First-principles data

* freestanding Hf₀.₅Zr₀.₅O₂ membrane with (100) faces and 6 cation layers, derived from the monoclinic P21/c polymorph, Hf and Zr in alternate planes, at +3% biaxial strain, bare: r2SCAN+rVV10 (remark: this method missed its lab check) change from the bulk in the spacing between cation layers 1 and 2 (counted from the surface, mean of both faces) -2.3 %, change from the bulk in the spacing between cation layers 2 and 3 (counted from the surface, mean of both faces) 0.2 %, change from the bulk in the spacing between cation layers 3 and 4 (counted from the surface, mean of both faces) -0.3 %
* isolated HfO₂(111) slab of 5 cation planes constructed from the rhombohedral R3 phase, indexed on a 5.1 × 5.1 × 5.1 Å cell, with 1 × (F⁻ added on the positive face and O replaced by F on the negative face) per 44 Å² cell: r2SCAN+rVV10 (remark: not checked against measurements; it may have no barrier to the lower form; only metastable) change from the bulk in the spacing between cation layers 1 and 2 (counted from the polarization's positive face) -1.5 %, change from the bulk in the spacing between cation layers 2 and 3 (counted from the polarization's positive face) -1.0 %, change from the bulk in the spacing between cation layers 3 and 4 (counted from the polarization's positive face) -0.1 %, change from the bulk in the spacing between cation layers 4 and 5 (counted from the polarization's positive face) -2.2 %
* a free-standing (011) film of 8 cation layers cut from polar orthorhombic (Pca21) ZrO2, polar axis c, at +3% biaxial strain, bare, faces named by its polarization as cut: r2SCAN+rVV10 (remark: this method missed its lab check; the film left that phase as it relaxed, and what it became depends on the search) change from the bulk in the spacing between cation layers 1 and 2 (counted from the polarization's positive face) -41.4 %, change from the bulk in the spacing between cation layers 2 and 3 (counted from the polarization's positive face) 44.7 %, change from the bulk in the spacing between cation layers 3 and 4 (counted from the polarization's positive face) -33.6 %, change from the bulk in the spacing between cation layers 4 and 5 (counted from the polarization's positive face) 40.0 %, change from the bulk in the spacing between cation layers 5 and 6 (counted from the polarization's positive face) -33.5 %, change from the bulk in the spacing between cation layers 6 and 7 (counted from the polarization's positive face) 44.7 %
* unsupported (100) thin film of brookite-phase TiO₂ with 6 cation layers, indexed on a 9.2 × 5.4 × 5.1 Å cell, with 1 HCl taken up on each face per 28 Å² cell: r2SCAN+rVV10 (remark: not checked against measurements) change from the bulk in the spacing between cation layers 1 and 2 (counted from the surface, mean of both faces) -1.6 %, change from the bulk in the spacing between cation layers 2 and 3 (counted from the surface, mean of both faces) 0.1 %, change from the bulk in the spacing between cation layers 3 and 4 (counted from the surface, mean of both faces) -0.6 %